Calculated properties

[DFT-HSE06] rutile titania, Zn_Ti, charge -1, spin 1/2, about Cs symmetry, nucleus: Ti with 6 O at 1.83 to 2.09 Å, 2.09 Å from the atom with the most spin (remark: this charge is never the stable one): isotropic part of the ⁴⁷Ti hyperfine tensor = 3.43 MHz, A_dip(⁴⁷Ti) (A∥ = A_iso + 2A_dip) = -0.18 MHz, ⁴⁷Ti QCC = -19.5 MHz, η = 0.03, net unpaired spin inside the atomic Voronoi polyhedron = -0.018 electrons, atomic s spin population ρ_s (PAW sphere) = -0.001 electrons
[PBEsol on HSE06 geometries] 2H-aluminum nitride, Ti_Al-Li_Al complex, charge -2, spin 1/2, about Cs symmetry, nucleus: Ti with 4 N at 1.86 to 2.16 Å, part of the defect and with the most spin (remark: transition-metal guests' couplings missed their lab check; much of the isotropic part may be the PAW potential's error; the orbital term is left out, and may be large): isotropic part of the ⁴⁷Ti hyperfine tensor = 30.5 MHz